Computed values

Within r2SCAN, Be7SiN6 (space group P31m) is found to have a high-frequency dielectric constant of 4.38, a min. optical phonon freq. of 160 1/cm, a maximum zone-center phonon frequency with LO-TO splitting of 1125 1/cm and a wavenumber span over which the real part of the dielectric function ε1 is negative, within 770 to 1250 cm⁻¹ of 133 1/cm.